RPBE//rev-vdW-DF2 run on surface reaction CH3CH2OH_ads → CH3CH2O_ads + H_ads on single-crystal Ru(0001) (remark: not checked against measurements) finished: reaction energy (each species adsorbed separately) = -0.54 eV